DFT results

Q: What does DFT-PBEsol give for a (010) slab of Ta2HfV2C5 in Imm2 (4.4 Å film)?
A: The density of states N(E) averaged over approximately E_F ± 0.2 eV is 0.434 states/eV per atom.

Task: estimate the DFT-PBE result for AgZrGe in I4/mmm.
Answer: density of states N(E) averaged over approximately E_F ± 0.2 eV 0.285 states/eV per atom